Relaxed structures from a DFT study of interstitial H at the Cd core of the 30° Shockley partial in CdTe (F-43m)

They can include metastable forms and reference structures, such as a clean host or a free molecule. Learned potentials proposed many of the starting structures, and made any amorphous part.

The defect in the perfect supercell (Cd288HTe288, net moment 1 μB), relaxed in r2SCAN:
577
Lattice="24.0947 -22.7167 0 24.0947 22.7167 0 0 0 18.5481" pbc="T T T"
Te 24.095 -19.878 0.001
Cd 26.772 -18.932 0.001
Te 18.74 -16.092 0.002
Te 26.771 -16.093 0.001
Cd 21.417 -15.145 0.002
Cd 29.448 -15.146 0.001
Te 13.384 -12.306 0.003
Te 21.417 -12.306 0.001
Te 29.448 -12.307 0.001
Cd 16.062 -11.36 0.002
Cd 24.094 -11.36 0.001
Cd 32.125 -11.36 0
Te 16.062 -8.521 0.002
Te 24.094 -8.52 0.001
Te 32.126 -8.521 -0.001
Cd 10.708 -7.575 0.003
Cd 18.739 -7.575 0.001
Cd 26.771 -7.573 0
Te 10.71 -4.735 0.002
Te 18.741 -4.735 0.001
Te 26.772 -4.733 0
Cd 5.359 -3.787 0.003
Cd 13.387 -3.789 0.001
Cd 21.418 -3.789 0
Cd 29.45 -3.787 -0.002
Te 5.357 -0.947 0.002
Te 13.387 -0.95 0.001
Te 21.418 -0.949 0.001
Te 29.449 -0.948 0
Te 45.514 -0.949 -0.001
Cd 0.001 -0.001 0.001
Cd 8.034 -0.001 0.002
Cd 16.064 -0.005 0.001
Cd 24.095 -0.002 0.001
Cd 32.127 -0.002 -0.002
Cd 40.159 -0.001 -0.002
Te 8.033 2.838 0.001
Te 16.063 2.835 0.002
Te 24.095 2.837 0.004
Te 32.126 2.838 0.001
Te 40.158 2.838 0
Cd 10.71 3.784 0.001
Cd 18.741 3.779 0.002
Cd 26.772 3.784 0.003
Cd 34.803 3.784 0
Cd 42.834 3.786 0.001
Te 10.709 6.623 0.001
Te 18.741 6.618 0.003
Te 26.771 6.624 0.007
Te 34.802 6.623 0.003
Cd 13.386 7.569 0
Cd 21.422 7.555 0.014
Cd 29.448 7.571 0.004
Cd 37.479 7.571 0.002
Te 21.426 10.393 0.028
Te 29.448 10.41 0.007
Cd 16.064 11.356 0.001
Cd 24.099 11.353 0.011
Cd 32.126 11.356 0.004
Te 24.113 14.193 0.028
Te 32.126 14.196 0.005
Cd 26.787 15.144 0.015
Te 26.777 17.983 0.003
Cd 21.418 18.928 0.002
Cd 22.755 -18.933 2.319
Te 22.755 -16.093 2.32
Te 30.788 -16.093 2.319
Cd 17.401 -15.146 2.32
Cd 25.433 -15.146 2.32
Te 17.401 -12.306 2.32
Te 25.432 -12.307 2.319
Te 33.466 -12.306 2.318
Cd 12.045 -11.36 2.321
Cd 20.078 -11.36 2.32
Cd 28.109 -11.36 2.319
Te 12.045 -8.52 2.322
Te 20.078 -8.521 2.319
Te 28.11 -8.52 2.318
Te 36.149 -8.521 2.313
Cd 14.723 -7.575 2.321
Cd 22.755 -7.574 2.318
Cd 30.787 -7.574 2.317
Cd 38.83 -7.579 2.298
Te 6.695 -4.735 2.321
Te 14.725 -4.735 2.32
Te 22.757 -4.735 2.319
Te 30.79 -4.734 2.316
Te 38.825 -4.738 2.306
Cd 9.372 -3.788 2.321
Cd 17.402 -3.789 2.32
Cd 25.434 -3.786 2.318
Cd 33.469 -3.789 2.311
Cd 41.505 -3.797 2.299
Te 41.499 -0.955 2.313
Te 1.339 -0.948 2.32
Te 9.372 -0.948 2.32
Te 17.402 -0.95 2.32
Te 25.433 -0.947 2.321
Te 33.466 -0.949 2.316
Cd 4.016 -0.002 2.32
Cd 12.049 -0.002 2.32
Cd 20.08 -0.004 2.32
Cd 28.11 -0.001 2.319
Cd 36.144 -0.005 2.312
Cd 44.174 -0.003 2.317
Te 4.016 2.838 2.32
Te 12.048 2.837 2.319
Te 20.08 2.835 2.321
Te 28.11 2.839 2.322
Te 36.142 2.835 2.317
Te 44.173 2.837 2.318
Cd 6.693 3.784 2.32
Cd 14.725 3.784 2.32
Cd 22.758 3.779 2.325
Cd 30.787 3.785 2.32
Cd 38.819 3.784 2.318
Te 14.725 6.623 2.319
Te 22.759 6.619 2.334
Te 30.786 6.625 2.323
Te 38.818 6.624 2.32
Cd 9.37 7.571 2.319
Cd 17.403 7.569 2.32
Cd 25.434 7.57 2.327
Cd 33.463 7.57 2.321
Te 17.404 10.408 2.318
Te 25.434 10.409 2.333
Te 33.463 10.41 2.323
Cd 12.049 11.357 2.316
Cd 20.078 11.362 2.335
Cd 28.111 11.355 2.328
Te 20.075 14.199 2.338
Te 28.116 14.195 2.335
Cd 22.75 15.141 2.335
Cd 30.792 15.143 2.326
Te 22.759 17.981 2.319
Cd 25.435 18.929 2.32
Te 24.095 -19.879 4.638
Cd 26.772 -18.932 4.638
Te 18.739 -16.093 4.638
Te 26.772 -16.093 4.638
Cd 21.416 -15.147 4.638
Cd 29.449 -15.146 4.637
Te 13.385 -12.306 4.639
Te 21.416 -12.307 4.638
Te 29.449 -12.306 4.637
Cd 16.062 -11.36 4.638
Cd 24.093 -11.36 4.637
Cd 32.126 -11.36 4.636
Te 16.063 -8.52 4.638
Te 24.093 -8.521 4.637
Te 32.129 -8.52 4.634
Cd 10.707 -7.575 4.642
Cd 18.74 -7.574 4.638
Cd 26.77 -7.574 4.635
Cd 34.807 -7.575 4.63
Te 10.71 -4.735 4.639
Te 18.741 -4.735 4.638
Te 26.773 -4.734 4.636
Te 34.806 -4.735 4.631
Te 42.838 -4.737 4.625
Cd 5.355 -3.788 4.639
Cd 13.387 -3.788 4.638
Cd 21.419 -3.789 4.637
Cd 29.45 -3.788 4.633
Cd 37.484 -3.79 4.624
Te 37.482 -0.95 4.631
Te 5.355 -0.949 4.638
Te 13.387 -0.949 4.638
Te 21.419 -0.949 4.638
Te 29.449 -0.948 4.636
Te 45.513 -0.948 4.636
Cd 0 -0.002 4.638
Cd 8.032 -0.002 4.638
Cd 16.064 -0.002 4.638
Cd 24.096 0 4.64
Cd 32.127 -0.002 4.634
Cd 40.16 -0.005 4.63
Te 8.032 2.837 4.638
Te 16.064 2.837 4.638
Te 24.095 2.84 4.646
Te 32.126 2.837 4.637
Te 40.158 2.835 4.635
Cd 10.709 3.784 4.638
Cd 18.741 3.784 4.638
Cd 26.772 3.785 4.641
Cd 34.803 3.783 4.635
Cd 42.834 3.784 4.636
Te 10.709 6.623 4.637
Te 18.741 6.623 4.639
Te 26.771 6.625 4.647
Te 34.803 6.623 4.638
Cd 13.386 7.57 4.637
Cd 21.416 7.574 4.648
Cd 29.448 7.571 4.643
Cd 37.479 7.572 4.637
Te 13.386 10.409 4.636
Te 29.447 10.41 4.648
Cd 16.064 11.355 4.636
Cd 24.092 11.358 4.65
Cd 32.125 11.356 4.643
Te 16.066 14.194 4.625
Te 32.124 14.195 4.647
Cd 26.768 15.143 4.648
Te 26.773 17.982 4.639
Cd 21.419 18.929 4.636
Te 21.414 10.414 4.655
Te 24.09 14.198 4.655
Cd 18.745 15.139 4.666
Cd 30.784 -7.574 6.948
Cd 38.82 -7.574 6.938
Te 38.819 -4.734 6.946
Cd 33.465 -3.788 6.948
Cd 41.496 -3.789 6.938
Cd 36.142 -0.002 6.948
Cd 38.817 3.788 6.949
Cd 22.756 -18.932 6.956
Te 22.755 -16.093 6.956
Te 30.787 -16.093 6.956
Cd 17.401 -15.145 6.955
Cd 25.432 -15.146 6.956
Te 17.401 -12.306 6.957
Te 25.432 -12.307 6.956
Te 33.464 -12.307 6.955
Cd 12.047 -11.361 6.958
Cd 20.078 -11.36 6.956
Cd 28.109 -11.36 6.954
Te 12.049 -8.521 6.958
Te 20.079 -8.52 6.956
Te 28.107 -8.521 6.953
Te 36.142 -8.521 6.951
Cd 14.725 -7.574 6.957
Cd 22.756 -7.574 6.956
Te 6.694 -4.736 6.956
Te 14.726 -4.735 6.957
Te 22.757 -4.735 6.956
Te 30.788 -4.734 6.952
Cd 9.371 -3.789 6.957
Cd 17.403 -3.788 6.956
Cd 25.435 -3.789 6.955
Te 1.339 -0.948 6.956
Te 9.371 -0.949 6.956
Te 17.404 -0.948 6.956
Te 25.435 -0.949 6.957
Te 33.465 -0.948 6.952
Te 41.496 -0.948 6.952
Cd 4.017 -0.002 6.957
Cd 12.048 -0.003 6.956
Cd 20.081 -0.003 6.956
Cd 28.112 -0.002 6.956
Cd 44.173 -0.001 6.953
Te 4.016 2.838 6.956
Te 12.048 2.837 6.956
Te 20.081 2.837 6.956
Te 28.112 2.837 6.958
Te 36.142 2.837 6.953
Te 44.173 2.839 6.955
Cd 6.693 3.784 6.956
Cd 14.725 3.783 6.956
Cd 22.755 3.794 6.962
Cd 30.789 3.783 6.957
Te 14.724 6.623 6.956
Te 22.751 6.635 6.971
Te 30.789 6.622 6.96
Te 38.818 6.627 6.955
Cd 9.37 7.57 6.955
Cd 17.401 7.571 6.956
Cd 25.43 7.574 6.964
Cd 33.466 7.569 6.957
Te 17.401 10.41 6.956
Te 25.427 10.414 6.971
Te 33.465 10.409 6.959
Cd 12.046 11.357 6.953
Cd 20.077 11.364 6.974
Cd 28.105 11.358 6.965
Te 20.069 14.203 7.001
Te 28.098 14.197 6.972
Cd 22.749 15.142 6.974
Cd 30.778 15.141 6.963
Te 22.756 17.983 6.956
Cd 25.432 18.929 6.956
Te 24.095 -19.878 9.275
Cd 26.772 -18.932 9.275
Te 18.74 -16.09 9.274
Te 26.771 -16.093 9.274
Cd 21.417 -15.144 9.274
Cd 29.448 -15.147 9.274
Te 13.386 -12.307 9.276
Te 21.417 -12.305 9.275
Te 29.446 -12.308 9.273
Cd 16.063 -11.36 9.275
Cd 24.094 -11.36 9.274
Cd 32.123 -11.362 9.272
Te 16.063 -8.521 9.276
Te 24.095 -8.52 9.274
Te 32.116 -8.522 9.269
Cd 10.709 -7.575 9.276
Cd 18.741 -7.574 9.275
Cd 26.772 -7.574 9.273
Cd 34.789 -7.573 9.261
Te 10.71 -4.735 9.275
Te 18.741 -4.735 9.275
Te 26.773 -4.734 9.274
Te 34.801 -4.734 9.268
Te 42.838 -4.734 9.256
Cd 5.358 -3.79 9.274
Cd 13.387 -3.789 9.275
Cd 21.419 -3.789 9.274
Cd 29.451 -3.789 9.272
Cd 37.478 -3.786 9.263
Te 5.355 -0.95 9.275
Te 13.387 -0.949 9.274
Te 21.419 -0.949 9.274
Te 29.451 -0.949 9.274
Te 37.48 -0.947 9.268
Te 45.513 -0.944 9.273
Cd 0.002 0 9.275
Cd 8.032 -0.003 9.275
Cd 16.064 -0.003 9.274
Cd 24.096 -0.002 9.274
Cd 32.128 -0.003 9.273
Cd 40.153 0.011 9.262
Te 8.032 2.837 9.274
Te 16.065 2.837 9.274
Te 24.096 2.837 9.275
Te 32.127 2.837 9.275
Te 40.156 2.848 9.27
Cd 10.709 3.783 9.274
Cd 18.743 3.781 9.274
Cd 26.773 3.784 9.277
Cd 34.805 3.783 9.273
Cd 42.835 3.788 9.273
Te 10.708 6.622 9.274
Te 18.743 6.621 9.271
Te 26.773 6.624 9.279
Te 34.804 6.623 9.276
Cd 13.385 7.567 9.275
Cd 21.411 7.593 9.29
Cd 29.45 7.569 9.278
Cd 37.481 7.57 9.275
Te 13.382 10.407 9.273
Te 21.4 10.436 9.309
Te 29.449 10.409 9.279
Cd 16.058 11.353 9.273
Cd 24.084 11.363 9.288
Cd 32.126 11.355 9.278
Te 16.063 14.193 9.256
Te 24.064 14.203 9.31
Te 32.127 14.195 9.276
Cd 18.742 15.141 9.341
Cd 26.748 15.14 9.29
Te 26.775 17.98 9.272
Cd 21.418 18.935 9.273
Cd 38.784 -7.57 11.541
Cd 41.48 -3.756 11.54
Cd 22.757 -18.928 11.592
Te 22.756 -16.089 11.593
Te 30.785 -16.094 11.592
Cd 17.401 -15.145 11.594
Cd 25.433 -15.145 11.593
Te 17.401 -12.306 11.594
Te 25.433 -12.305 11.593
Te 33.459 -12.309 11.592
Cd 12.047 -11.361 11.595
Cd 20.079 -11.36 11.594
Cd 28.11 -11.36 11.593
Te 12.047 -8.521 11.595
Te 20.079 -8.52 11.594
Te 28.109 -8.52 11.592
Te 36.116 -8.524 11.583
Cd 14.724 -7.575 11.594
Cd 22.756 -7.574 11.593
Cd 30.786 -7.574 11.592
Te 6.695 -4.735 11.594
Te 14.725 -4.735 11.593
Te 22.757 -4.735 11.593
Te 30.788 -4.734 11.591
Te 38.816 -4.732 11.582
Cd 9.372 -3.789 11.594
Cd 17.403 -3.789 11.593
Cd 25.435 -3.788 11.592
Cd 33.466 -3.789 11.589
Te 1.341 -0.948 11.594
Te 9.371 -0.949 11.593
Te 17.402 -0.95 11.593
Te 25.434 -0.948 11.593
Te 33.466 -0.949 11.591
Te 41.492 -0.922 11.584
Cd 4.018 -0.002 11.593
Cd 12.048 -0.004 11.593
Cd 20.08 -0.004 11.593
Cd 28.112 -0.002 11.593
Cd 36.143 -0.002 11.589
Cd 44.176 0.005 11.59
Te 4.016 2.838 11.593
Te 12.048 2.836 11.593
Te 20.08 2.836 11.593
Te 28.111 2.837 11.595
Te 36.142 2.837 11.592
Te 44.174 2.844 11.592
Cd 6.693 3.783 11.592
Cd 14.725 3.781 11.592
Cd 22.757 3.781 11.593
Cd 30.789 3.784 11.594
Cd 38.819 3.786 11.593
Te 14.725 6.621 11.593
Te 22.759 6.621 11.593
Te 30.788 6.623 11.597
Te 38.819 6.625 11.594
Cd 9.367 7.568 11.592
Cd 17.405 7.559 11.59
Cd 25.435 7.571 11.597
Cd 33.465 7.569 11.595
Te 17.405 10.398 11.583
Te 25.433 10.41 11.599
Te 33.465 10.409 11.596
Cd 12.042 11.352 11.589
Cd 20.061 11.41 11.628
Cd 28.11 11.354 11.598
Te 28.113 14.194 11.594
Cd 22.7 15.141 11.628
Cd 30.79 15.142 11.594
Te 22.768 17.983 11.584
Cd 25.445 18.929 11.59
Te 20 14.251 11.733
Te 24.099 -19.868 13.912
Cd 26.777 -18.927 13.912
Te 18.74 -16.09 13.912
Te 26.773 -16.089 13.912
Cd 21.417 -15.145 13.912
Cd 29.45 -15.144 13.912
Te 13.385 -12.306 13.914
Te 21.417 -12.305 13.912
Te 29.448 -12.305 13.911
Cd 16.062 -11.36 13.913
Cd 24.094 -11.36 13.912
Cd 32.125 -11.36 13.912
Te 16.063 -8.521 13.913
Te 24.094 -8.52 13.912
Te 32.124 -8.52 13.911
Cd 10.708 -7.575 13.913
Cd 18.74 -7.574 13.912
Cd 26.771 -7.574 13.911
Cd 34.802 -7.576 13.917
Te 10.71 -4.735 13.912
Te 18.741 -4.735 13.912
Te 26.773 -4.734 13.911
Te 34.805 -4.735 13.907
Te 42.868 -4.642 13.853
Cd 5.358 -3.788 13.913
Cd 13.387 -3.789 13.912
Cd 21.418 -3.789 13.911
Cd 29.45 -3.788 13.91
Cd 37.482 -3.789 13.909
Te 13.386 -0.95 13.912
Te 5.355 -0.949 13.912
Te 21.419 -0.949 13.911
Te 29.45 -0.948 13.911
Te 37.482 -0.949 13.907
Te 45.522 -0.922 13.912
Cd 0.013 0.012 13.912
Cd 8.032 -0.004 13.912
Cd 16.064 -0.005 13.912
Cd 24.096 -0.002 13.912
Cd 32.127 -0.002 13.91
Cd 40.159 0.001 13.917
Te 8.029 2.835 13.912
Te 16.063 2.835 13.911
Te 24.095 2.837 13.913
Te 32.127 2.837 13.912
Te 40.157 2.841 13.912
Cd 10.707 3.777 13.912
Cd 18.741 3.78 13.912
Cd 26.772 3.784 13.913
Cd 34.804 3.783 13.912
Cd 42.835 3.787 13.913
Te 10.7 6.616 13.911
Te 18.741 6.619 13.912
Te 26.772 6.623 13.916
Te 34.803 6.623 13.914
Cd 13.377 7.553 13.912
Cd 21.419 7.559 13.911
Cd 29.449 7.57 13.915
Cd 37.48 7.571 13.913
Te 13.365 10.392 13.912
Te 21.424 10.399 13.909
Te 29.449 10.41 13.917
Cd 16.05 11.296 13.902
Cd 24.098 11.353 13.921
Cd 32.126 11.356 13.915
Te 15.988 14.133 13.853
Te 24.107 14.193 13.91
Te 32.126 14.196 13.914
Cd 26.782 15.144 13.911
Te 26.776 17.983 13.913
Cd 21.47 18.961 13.902
Cd 18.638 15.214 14.095
H 17.72 15.874 15.679
Cd 22.756 -18.93 16.232
Te 22.756 -16.091 16.231
Te 30.787 -16.093 16.231
Cd 17.401 -15.145 16.231
Cd 25.433 -15.145 16.231
Te 17.401 -12.306 16.232
Te 25.433 -12.306 16.23
Te 33.462 -12.308 16.23
Cd 12.046 -11.36 16.232
Cd 20.078 -11.36 16.231
Cd 28.11 -11.359 16.23
Cd 36.138 -11.356 16.233
Te 12.047 -8.521 16.232
Te 20.078 -8.52 16.231
Te 28.109 -8.52 16.23
Te 36.145 -8.519 16.231
Cd 14.724 -7.575 16.231
Cd 22.756 -7.574 16.23
Cd 30.787 -7.574 16.23
Cd 38.838 -7.586 16.199
Te 6.695 -4.735 16.232
Te 14.725 -4.735 16.231
Te 22.757 -4.735 16.23
Te 30.789 -4.734 16.228
Te 38.833 -4.744 16.213
Cd 9.372 -3.789 16.231
Cd 17.402 -3.789 16.23
Cd 25.434 -3.788 16.229
Cd 33.467 -3.789 16.226
Cd 41.514 -3.801 16.199
Te 41.496 -0.951 16.231
Te 1.343 -0.946 16.231
Te 9.371 -0.949 16.231
Te 17.402 -0.95 16.23
Te 25.434 -0.948 16.23
Te 33.466 -0.949 16.228
Cd 4.02 0 16.231
Cd 12.048 -0.004 16.231
Cd 20.08 -0.004 16.23
Cd 28.111 -0.002 16.23
Cd 36.144 -0.004 16.227
Cd 44.168 0.001 16.233
Te 4.017 2.839 16.231
Te 12.047 2.835 16.231
Te 20.08 2.835 16.231
Te 28.11 2.838 16.232
Te 36.142 2.837 16.23
Te 44.174 2.841 16.231
Cd 6.694 3.785 16.231
Cd 14.725 3.779 16.231
Cd 22.757 3.782 16.232
Cd 30.788 3.784 16.231
Cd 38.819 3.786 16.231
Te 14.723 6.618 16.23
Te 22.755 6.622 16.235
Te 30.787 6.624 16.234
Te 38.818 6.625 16.232
Cd 9.369 7.57 16.231
Cd 17.401 7.562 16.232
Cd 25.433 7.568 16.235
Cd 33.464 7.57 16.232
Te 17.402 10.401 16.23
Te 25.435 10.408 16.239
Te 33.464 10.41 16.234
Cd 20.095 11.297 16.243
Cd 28.112 11.357 16.236
Te 28.112 14.197 16.236
Cd 22.816 15.147 16.243
Cd 30.789 15.142 16.233
Te 22.765 17.984 16.231
Cd 25.441 18.932 16.233
Te 20.165 14.134 16.277
Cd 34.804 -7.575 18.546
Te 34.81 -4.735 18.542
Te 42.843 -4.745 18.529
Cd 37.491 -3.796 18.531
Te 37.483 -0.954 18.543
Te 13.387 10.408 18.546
Te 16.076 14.193 18.528
Cd 18.761 15.128 18.533
